Crystal	System	Method	Remark	Result
InGaZnO4 (amorphous, bare surface)	Si atom (bonded to 3 H and N; Si-N 1.78 Å) of intact adsorbed trisilylamine, adsorbed at an areal density of 0.86/nm²	PBEsol ΔSCF on r2SCAN+rVV10 geometries	its lab check passed, but had no case like this; one small patch, and a learned potential made the glass; at best metastable, as a reacted form is lower	core-level Si 2p3/2 binding energy (from the vacuum level of the adsorbate-free surface, calibrated to one measured line) 106.48 eV
SrTiO3 with the perovskite structure	single-domain (111) film, -2% epitaxial strain, P-1 phase, pseudocubic setting a ≤ b ≤ c, T = 0 K, fixed strain	DFT (LDA)	the same calculation in r2SCAN+rVV10 missed its lab check; omits the quantum motion that keeps real SrTiO3 non-polar	permittivity between fields of ±1 MV/cm (normal to the film) 175; polarization induced by 1 MV/cm (normal to the film) 15.43 μC/cm²; energy density stored at 1 MV/cm (normal to the film) 6.90 J/cm³
gaseous CH3CF	-	ωB97M-V//ωB97X-D3(BJ)	not checked against measurements	adiabatic electron affinity 0.19 eV
chlorinated monoclinic HfO2(-111), with 2.3 terminal Cl and 6.9 bridging Cl per nm²	etch step *HfCl3 + HCl(g) → *HfCl3-Cl + H (on 1 O) (HCl splitting its H-Cl bond), 1.31 nm² cell	ωB97M-V//r2SCAN+rVV10	not checked against measurements; includes the strain of a crowded layer	activation barrier (from the adsorbed state) 1.61 eV; transition-state energy (relative to the separated reactants) 1.34 eV; reverse barrier 0.33 eV; overall barrier (largest rise from any state to a later one) 1.61 eV